Calculated properties

Pb2TiTaO6 (P4/mmm), +1% uniaxial deformation along [100] by DFT-PBE → near-Fermi-level density of states (DOS, window half-width ≈ 0.2 eV) 0.296 states/eV per atom, spin polarization near the Fermi level 7.97 %, E(ε) − E(0) 1.024 meV atom⁻¹, uniaxial normal stress (compression negative) 2.431 GPa
Eu2CuO4 (I4/mmm) by DFT-PBE → near-Fermi-level density of states (DOS, window half-width ≈ 0.2 eV) 1.083 states/eV per atom, spin polarization near the Fermi level 91.31 %, largest atomic spin magnetic moment 6.032 μB
Ti2CSi (Pmmn) by DFT-PBE → near-Fermi-level density of states (DOS, window half-width ≈ 0.2 eV) 0.398 states/eV per atom
TaTi3Si4 (Pmmm), -0.8% (001) biaxial strain by DFT-PBE → near-Fermi-level density of states (DOS, window half-width ≈ 0.2 eV) 0.609 states/eV per atom, E(ε) − E(0) 1.235 meV atom⁻¹, average in-plane stress (tensile positive) -1.326 GPa
VPbO4 (Cmmm) by LAK (remark: not the ground state) → near-Fermi-level density of states (DOS, window half-width ≈ 0.2 eV) 0.045 states/eV per atom, spin polarization near the Fermi level 57.71 %, largest atomic spin magnetic moment 0.965 μB
WAl (Cmmm) by DFT-r2SCAN → near-Fermi-level density of states (DOS, window half-width ≈ 0.2 eV) 0.412 states/eV per atom, ⟨vF⟩ 7.409 10⁵ m/s
Sr2RuSnO6 (I4/m) by RPBE → near-Fermi-level density of states (DOS, window half-width ≈ 0.2 eV) 0.500 states/eV per atom, spin polarization near the Fermi level -99.95 %, largest atomic spin magnetic moment 1.402 μB
FeCoPdMn (Pmmm) by revPBE → near-Fermi-level density of states (DOS, window half-width ≈ 0.2 eV) 1.544 states/eV per atom, ⟨vF⟩ 2.588 10⁵ m/s, spin polarization near the Fermi level 1.04 %, largest atomic spin magnetic moment 2.561 μB
NbWS2Se2 (P3m1), -2.4% biaxial strain in the (0001) plane by PBE+D3(BJ) → near-Fermi-level density of states (DOS, window half-width ≈ 0.2 eV) 0.458 states/eV per atom, E(ε) − E(0) 17.71 meV atom⁻¹, average in-plane stress (tensile positive) -6.239 GPa
CoPd3Ge2Si2 (Pm) by DFT-PBE → near-Fermi-level density of states (DOS, window half-width ≈ 0.2 eV) 0.299 states/eV per atom
Sc4HgPb (P-6m2), fixed Sc4ZnPb cell by DFT-PBEsol → near-Fermi-level density of states (DOS, window half-width ≈ 0.2 eV) 1.412 states/eV per atom
Ta3Mn3Sb2 (Pmm2) by DFT-r2SCAN → near-Fermi-level density of states (DOS, window half-width ≈ 0.2 eV) 0.879 states/eV per atom, spin polarization near the Fermi level 3.81 %, largest atomic spin magnetic moment 3.242 μB
AuGaSi (F-43m) by RPBE → near-Fermi-level density of states (DOS, window half-width ≈ 0.2 eV) 0.359 states/eV per atom, ⟨vF⟩ 10.05 10⁵ m/s
B1 ZrC, +1.6% (110) biaxial strain by DFT-PBEsol → near-Fermi-level density of states (DOS, window half-width ≈ 0.2 eV) 0.155 states/eV per atom, ⟨vF⟩ 5.395 10⁵ m/s, E(ε) − E(0) 10.03 meV atom⁻¹, average in-plane stress (tensile positive) 7.818 GPa
VTaO4 (Cmmm) by DFT-PBE → near-Fermi-level density of states (DOS, window half-width ≈ 0.2 eV) 0.516 states/eV per atom, spin polarization near the Fermi level 94.57 %, largest atomic spin magnetic moment 1.755 μB
SiSn (P3m1), -2% biaxial strain in the (11-20) plane by DFT-PBEsol → near-Fermi-level density of states (DOS, window half-width ≈ 0.2 eV) 0.171 states/eV per atom, E(ε) − E(0) 6.963 meV atom⁻¹, average in-plane stress (tensile positive) -2.128 GPa
PdAg3 (I4/mmm), +3% uniaxial strain along [001] by DFT (LDA) → near-Fermi-level density of states (DOS, window half-width ≈ 0.2 eV) 0.291 states/eV per atom, ⟨vF⟩ 9.934 10⁵ m/s, E(ε) − E(0) 2.754 meV atom⁻¹, uniaxial normal stress (compression negative) 2.155 GPa
CaCu5-type LaCu5 by revTPSS → near-Fermi-level density of states (DOS, window half-width ≈ 0.2 eV) 0.676 states/eV per atom
GeTi3C3Sn (P3m1) by rVV10 → near-Fermi-level density of states (DOS, window half-width ≈ 0.2 eV) 0.575 states/eV per atom
TiVGe2 (Pmmm) by DFT-PBEsol → near-Fermi-level density of states (DOS, window half-width ≈ 0.2 eV) 0.712 states/eV per atom, ⟨vF⟩ 3.744 10⁵ m/s, GH 61.83 GPa, VRH Young's modulus 162.2 GPa, Poisson's ratio from the Hill-averaged bulk and shear moduli 0.312, speed of sound (longitudinal, polycrystalline) 5.731 km/s
CoCu (P-6m2) by DFT (LDA) → near-Fermi-level density of states (DOS, window half-width ≈ 0.2 eV) 1.119 states/eV per atom, ⟨vF⟩ 2.948 10⁵ m/s, spin polarization near the Fermi level -68.35 %, largest atomic spin magnetic moment 1.554 μB
InAu2Sb2 (I4/mmm) by r²SCAN+SOC → near-Fermi-level density of states (DOS, window half-width ≈ 0.2 eV) 0.323 states/eV per atom
CdSiSeTe2, 2D form, uniaxial strain εyy = +1%, y in-plane and ⊥ shortest lattice vector by DFT-PBEsol (remark: doubtful) → near-Fermi-level density of states (DOS, window half-width ≈ 0.2 eV) 0.358 states/eV per atom
LaYTe6, 2D form, under an in-plane biaxial strain of +1.5% by WC (remark: doubtful) → near-Fermi-level density of states (DOS, window half-width ≈ 0.2 eV) 0.291 states/eV per atom
TaVNb2S8, sheet, -2.4% biaxial strain in its plane by DFT-PBE → near-Fermi-level density of states (DOS, window half-width ≈ 0.2 eV) 0.574 states/eV per atom, largest atomic spin magnetic moment 0.790 μB, average in-plane stress σ2D (+ tensile, − compressive) -2.475 N/m
TaNb3C2N2 (R-3m), ε_biax = +1.6% in the (0001) plane, all other strains zero by DFT-PBE → near-Fermi-level density of states (DOS, window half-width ≈ 0.2 eV) 0.426 states/eV per atom, E(ε) − E(0) 11.74 meV atom⁻¹, average in-plane stress (tensile positive) 10.54 GPa
SbTaP2Cl2 (P-6m2) by PBE+D3(BJ) → near-Fermi-level density of states (DOS, window half-width ≈ 0.2 eV) 0.606 states/eV per atom
CsK (Pm-3m), -2% (001) biaxial strain by WC → near-Fermi-level density of states (DOS, window half-width ≈ 0.2 eV) 0.982 states/eV per atom, ⟨vF⟩ 4.391 10⁵ m/s, E(ε) − E(0) -0.224 meV atom⁻¹, average in-plane stress (tensile positive) 0.001 GPa
CsCl-type AgY by rSCAN → near-Fermi-level density of states (DOS, window half-width ≈ 0.2 eV) 0.597 states/eV per atom, ⟨vF⟩ 5.972 10⁵ m/s
SnPb2Ge3 (I-4m2) by DFT-r2SCAN → near-Fermi-level density of states (DOS, window half-width ≈ 0.2 eV) 0.124 states/eV per atom
InGa2SbBi2 (P3m1), +0.75% (0001) biaxial strain by AM05 → near-Fermi-level density of states (DOS, window half-width ≈ 0.2 eV) 0.073 states/eV per atom
K (Im-3m), at 4 GPa by revPBE → near-Fermi-level density of states (DOS, window half-width ≈ 0.2 eV) 0.677 states/eV per atom, ⟨vF⟩ 7.950 10⁵ m/s, direction-averaged Drude plasma frequency 4.771 eV, bulk resistivity × MFP, directional mean 16.87 10⁻¹⁶ Ω m²; vs measured: K (Im-3m) at ambient pressure: plasma energy 3.84 eV (300 K, extrapolated from infrared, Drude fit from infrared)